RPBE//r²SCAN+rVV10 run on AlN(10-10), with one NH2 on each top Al and one H on each top N, reaction N-AlMe(OiPr)* + H → N-Al(OiPr)(CH2)* + H2 (hydrogen abstraction by a radical; following N-H* + AlMe2(OiPr) → N-AlMe(OiPr)* + CH4; the grafted Al is bonded to one N and one NH2 of the surface), 0.93 nm² cell (remark: not checked against measurements) finished: activation energy from the adsorbed state = 0.23 eV, relative energy of the transition state (zero = separated reactants) = 0.20 eV, backward barrier from the adsorbed products = 0.49 eV
r²SCAN+rVV10 run on amorphous Ta2O5 with 4.7 OH per nm², reaction Ru(PhEt)(Et-chd) → Ru(PhEt)* + Et-chd (Ru(PhEt)(Et-chd) = (1-ethyl-1,4-cyclohexadiene)(ethylbenzene)ruthenium), 1.27 nm² cell (remark: this method missed its lab check on barriers; a lower path may exist; a structure isn't fully relaxed; one patch of a glass that a learned potential made; the saddle may be that of another motion; the slab has a lower form) finished: activation barrier from the adsorbed state = 2.66 eV, ΔE_TS (vs. separated reactants) = 1.19 eV
rev-vdW-DF2//r²SCAN+rVV10 run on amorphous SiO2 with a surface OH concentration of 4.1 × 10¹⁴ cm⁻², etch step (*O)SiF3 + HF(g) → *OH + SiF4(g) (HF breaking the last Si-O back bond; once the site has reacted with 2 HF), initial Si site coordination: 3 F at 1.57/1.57/1.57 Å + 1 O at 1.59 Å, A_cell = 1.45 nm² (remark: r2SCAN+rVV10 missed its lab check on barriers; one patch of a glass that a learned potential made; one site of one small amorphous model; the surface is metastable, as it has a lower form) finished: activation energy from the adsorbed state = 1.41 eV, apparent activation barrier relative to the separated reactants = 0.68 eV, backward barrier from the adsorbed product state = 0.91 eV
PBE0-D3(BJ) on r²SCAN+rVV10 geometries run on amorphous Al2SiO5, reaction Si-O + H2O → Si-OH + H-O of one molecule with one Si-O bond, at one 1.6 Å bond picked as typical, with the attacked Si bonded to 4 O, and the leaving O to 2 Si at an angle of 137° to the bond (remark: barely checked against measurements; a learned potential made the glass; other bonds change too; probably about 0.2 eV too low, to judge by coupled cluster on molecules; the search is unsure in glasses with a metal; includes the molecule's move from another atom, where it may react more easily; the attacked bond doesn't fully break; a higher saddle may lie on the way) finished: E_TS − E(lowest state of the molecule beside the bond) = 2.26 eV
ωB97M-V//r²SCAN+rVV10 run on a-HfO2 with an OH site density of 6.7 sites/nm², reaction MoO2Cl2 → MoO2Cl* + Cl*, supercell area of 1.19 nm² (remark: r2SCAN+rVV10 missed its lab check on barriers; a higher saddle may lie on the way; one patch of a glass that a learned potential made; other bonds change too; the saddle may be that of another motion) finished: activation barrier from the adsorbed state = 0.26 eV, ΔE_TS (vs. separated reactants) = -1.60 eV
r²SCAN+rVV10 run on bare Ir(111) surface, reaction MoO2Cl2 → MoO2Cl* + Cl* (dissociative adsorption), surface supercell of 1.02 nm² (remark: this method missed its lab check on barriers; a higher saddle may lie on the way; the saddle covers only a later part of the step) finished: E_a from the start of the path = 0.04 eV, relative energy of the transition state (zero = separated reactants) = -2.44 eV, reverse activation barrier E_a(rev) = 0.21 eV
HSE06-D3(BJ)//r²SCAN+rVV10 with a ωB97M-V cluster correction run on otherwise H-covered Si(110), reaction Si2H6(g) → SiH3* + SiH3* (dissociative adsorption) at two bonded surface atoms (bare Si and bare Si), 1.25 nm² cell (remark: r2SCAN+rVV10 missed its lab check on barriers) finished: activation energy from the adsorbed state = 0.58 eV, relative energy of the transition state (zero = separated reactants) = 0.04 eV, reverse activation barrier E_a(rev) = 2.70 eV, overall reaction barrier, maximum energy rise from any state to a subsequent state = 0.58 eV
optB88-vdW//r²SCAN+rVV10 run on a-TiO2 with an OH site density of 4.1 sites/nm², reaction Hf(NO3)4 → Hf(NO3)3* + NO3*, supercell area of 1.46 nm² (remark: r2SCAN+rVV10 missed its lab check on barriers; a lower path may exist; one patch of a glass that a learned potential made) finished: activation barrier from the adsorbed state = 0.67 eV, ΔE_TS (vs. separated reactants) = -1.05 eV
RPBE//r²SCAN+rVV10 run on hydroxylated MgO(111), with 13.1 bridging OH per nm², reaction OH* + aniline → NHPh* + H2O (surface group's replacement), 0.91 nm² cell (remark: not checked against measurements; a lower path may exist; the product isn't quite the equation's) finished: activation energy from the adsorbed state = 2.29 eV, relative energy of the transition state (zero = separated reactants) = 2.56 eV, backward barrier from the adsorbed products = 0.27 eV
optB88-vdW//r²SCAN+rVV10 run on bare TiN(100), reaction [C6H6N]* + Ru(PhEt)(Et-chd) → [C6H6N]Ru(PhEt)* + Et-chd (Ru(PhEt)(Et-chd) = (1-ethyl-1,4-cyclohexadiene)(ethylbenzene)ruthenium) at a full inhibitor layer of aniline (bound by aniline → C6H6N* + ½ H2; 4.5 per nm²), less one molecule per cell,, 1.78 nm² cell (remark: not checked against measurements; from a constrained structure, not a true saddle; its electronic state is in doubt) finished: activation barrier from the adsorbed state = 2.45 eV
r²SCAN+rVV10 run on clean Si0.75Ge0.25(001)-(2×1), reaction Si2H6(g) → Si2H5* + H* (dissociative adsorption) at the two atoms of one dimer (bare Si and bare Si), surface supercell of 2.41 nm² (remark: this method missed its lab check on barriers; one random arrangement of the alloy) finished: activation energy from the adsorbed state = 0.20 eV, relative energy of the transition state (zero = separated reactants) = -0.42 eV, reverse activation barrier E_a(rev) = 2.06 eV, overall reaction barrier, maximum energy rise from any state to a subsequent state = 0.20 eV
r²SCAN+rVV10 run on otherwise H-passivated Ge(111) surface, reaction CH3* + H* → CH4(g) (recombinative desorption) at two neighbouring top atoms (Ge-CH3 and Ge-H), surface supercell of 1.25 nm² (remark: this method missed its lab check on barriers) finished: activation energy barrier (E_a) = 2.63 eV, backward barrier from the adsorbed products = 1.49 eV
rev-vdW-DF2//r²SCAN+rVV10 run on 4H-SiC(0001):H (one Si–H bond per topmost Si), reaction Si-H* + HfCl4 → Si-HfCl3* + HCl, supercell area of 0.98 nm² (remark: r2SCAN+rVV10 missed its lab check on barriers; on the hexagonally stacked one of this polytype's two terraces) finished: activation barrier from the adsorbed state = 2.72 eV, ΔE_TS (vs. separated reactants) = 2.42 eV
rev-vdW-DF2//r²SCAN+rVV10 run on a-Al2O3 with an OH site density of 7.2 sites/nm², reaction O-H* + AlMe2(OiPr) → O-AlMe2* + iPrOH (AlMe2(OiPr) = isopropoxodimethylaluminium), supercell area of 1.11 nm² (remark: r2SCAN+rVV10 missed its lab check on barriers; an unconfirmed saddle; includes a surface proton's move; one patch of a glass that a learned potential made; the slab has a lower form) finished: activation barrier from the adsorbed state = 0.15 eV
HSE06-D3(BJ)//r²SCAN+rVV10 run on monoclinic ZrO2(-111), hydroxylated (4.5 bridging OH per nm²), reaction RuCp2 → Ru(C5H5)* + C5H5* (RuCp2 = bis(cyclopentadienyl)ruthenium), supercell area of 1.33 nm² (remark: r2SCAN+rVV10 missed its lab check on barriers; the saddle may be that of another motion) finished: activation barrier from the adsorbed state = 2.29 eV, ΔE_TS (vs. separated reactants) = 1.22 eV
r²SCAN on r²SCAN+rVV10 geometries run on Na2Si2O5 with an amorphous structure, reaction Na-O + H2O → Na-OH + H-O of one molecule with one Na-O bond, at a representative 2.2 Å Na–O bond, with the attacked Na coordinated by 6 O, and the leaving O by 1 Si and 3 Na at 93°, 103° and 124° to that bond (remark: barely checked against measurements; a learned potential made the glass; other bonds change too; probably about 0.2 eV too low, to judge by coupled cluster on molecules; the search is unsure in glasses with a metal; includes the molecule's move from another atom, where it may react more easily; the attacked bond doesn't fully break) finished: E_TS − E(lowest state of the molecule beside the bond) = 1.14 eV
r²SCAN+rVV10 run on amorphous SiC:H with a hydrogen content of 42 at.% (simulation cell Si40C44H60), reaction Si-C + H2 → Si-H + H-C of one molecule with one Si-C bond, at the bond with the lowest-energy activated complex found (remark: barely checked against measurements; the glass is a bond-switching model; probably about 0.2 eV too low, to judge by coupled cluster on molecules) finished: E_TS − E(lowest state of the molecule beside the bond) = 1.16 eV
HSE06-D3(BJ)//r²SCAN+rVV10 run on Cu2O(100) with 5.6 bridging OH/nm² (model of native copper oxide), reaction Ru(tmm)(CO)3 → Ru(tmm)(CO)2* + CO (Ru(tmm)(CO)3 = tricarbonyl(trimethylenemethane)ruthenium), supercell area of 1.43 nm² (remark: r2SCAN+rVV10 missed its lab check on barriers; the saddle may be that of another motion) finished: activation barrier from the adsorbed state = 1.83 eV, ΔE_TS (vs. separated reactants) = 1.02 eV
r²SCAN+rVV10 run on α-AlF3(01-12) with a single AlF3 ad-unit, ligand transfer F* + SiCl(CH3)3 → Cl* + SiF(CH3)3, which hands Cl to the added Al atom (originally bonded to 5 F), cell area 1.92 nm² (remark: this method missed its lab check on barriers; the barrier may be largely the molecule's release from another site) finished: activation energy from the adsorbed state = 1.86 eV, apparent activation barrier relative to the separated reactants = 0.71 eV, backward barrier from the adsorbed product state = 1.47 eV, overall activation energy with desorption included, taken as the largest climb from any state to a later one = 1.86 eV
rev-vdW-DF2//r²SCAN+rVV10 run on InGaZnO4 (amorphous, OH coverage 6.9 nm⁻²), reaction O-H* + SiHCl3 → O-SiHCl2* + HCl (first ligand exchange), simulation cell of area 1.16 nm² (remark: r2SCAN+rVV10 missed its lab check on barriers; a higher saddle may lie on the way; one patch of a glass that a learned potential made; other bonds change too) finished: activation energy from the adsorbed state = 0.31 eV, effective barrier with desorption included (largest climb from any state to a later one along the reaction path) = 0.44 eV
r²SCAN+rVV10 run on clean silicon (001) surface with a 2×1 reconstruction, reaction AsH2C(CH3)3(g) → AsHC(CH3)3* + H* (dissociative adsorption) at neighbouring atoms of two dimers in one row (bare Ge and bare Ge), surface supercell of 2.36 nm² (remark: this method missed its lab check on barriers; the path was followed in a higher electronic state) finished: activation energy from the adsorbed state = 0.60 eV, relative energy of the transition state (zero = separated reactants) = -0.74 eV, reverse activation barrier E_a(rev) = 1.13 eV
r²SCAN+rVV10 run on amorphous Si3N4 with 4.3 NH2 and 4.3 NH per 100 Å² of surface, reaction N-H* + HfCp(OMe)3 → N-Hf(C5H5)(OMe)2* + MeOH (HfCp(OMe)3 = (cyclopentadienyl)trimethoxohafnium), supercell area of 1.16 nm² (remark: this method missed its lab check on barriers; its edge-sharing tetrahedra may be unusually reactive; one patch of a glass that a learned potential made; the slab has a lower form) finished: activation barrier from the adsorbed state = 0.70 eV, ΔE_TS (vs. separated reactants) = -0.62 eV
RPBE//r²SCAN+rVV10 run on bare Ru(0001) surface, reaction phenol → OPh* + H* (by O-H scission), supercell area of 1.01 nm² (remark: r2SCAN+rVV10 missed its lab check on barriers) finished: activation barrier from the adsorbed state = 0.40 eV, ΔE_TS (vs. separated reactants) = -0.06 eV
rev-vdW-DF2//r²SCAN+rVV10 run on bixbyite-structure In2O3(111) fluorinated to 3.4 F per nm², ligand transfer F* + Si(CH3)3(NMe2) → NMe2* + SiF(CH3)3, which hands NMe2 to a top In atom (originally bonded to 3 O and 3 F), cell area 1.78 nm² (remark: r2SCAN+rVV10 missed its lab check on barriers; a higher saddle may lie on the way; the barrier may be largely the molecule's release from another site) finished: activation energy from the adsorbed state = 1.79 eV, apparent activation barrier relative to the separated reactants = 0.96 eV, backward barrier from the adsorbed product state = 0.55 eV